First-principles data

CsBr, Schottky pair, CsCl-type | RPA+ on r2SCAN's orbitals (remark: not checked against measurements) | formation energy (far apart and fully charged): 1.49 eV
monoclinic hafnium(IV) oxide, lutetium–yttrium defect pair (LuHf–YHf) | DFT-HSE06 | net spin moment (charge 0): 0 μB | net spin moment (charge -2): 0 μB
Y6Ag5Au(0 0 1) surface in Cmmm, 3 Y termination above 3 Ag | DFT-r2SCAN | work function: 3.27 eV
SiO2 in P3221, Zn migration by the interstitial mechanism, α-quartz, charge 0 | DFT-r2SCAN | migration barrier (along [0 0 1]): 0.10 eV | upper bound on the migration barrier (in all three dimensions): 0.79 eV
CsCdAsSe3 in P2_1/c, barium substituting for cesium (BaCs) | r2SCAN+rVV10 with HSE06 band edges | transition level above valence band (+1/-1): 1.53 eV | transition level below conduction band (+1/-1): 1.29 eV
Mo0.359W0.641S2 in R3m, random alloy | DFT-HSE06 | computed band gap with spin-orbit coupling: 1.51 eV | least direct gap at the points calculated: 2.22 eV | computed gap bowing: 0.11 eV
Cd0.875Rh0.125Se in P6_3mc, random alloy | r2SCAN+rVV10 | formation energy: -0.58 eV per atom
Ca2Bi2O2S3 in C2/m, (001) surface, ending in half a plane of S over Bi | DFT-r2SCAN | empty surface states below conduction bottom: 0.11 eV | tensile surface stress averaged over directions: 1.2 N/m